formula, space group, case, functional, remark, result
Y2CoNi4Si3, "P-4m2, No. 115", -, mBEEF, doubtful: it includes the strain energy of another functional's geometry, E_form -0.7 eV per atom
Au4AgSn, "Cmmm, No. 65", -, HISS, -, calculated band gap Eg 0.0 eV
InCuGaF6, "P312, No. 149", -, GGA-PBEsol, "doubtful: a missing or small moment may come from starting with too little spin, or none", calculated band gap Eg 0.0 eV
CuTi, "Pm-3m, No. 221", at the lattice parameters of CuHf, WC, -, net magnetic moment μ 0.5 μ_B/atom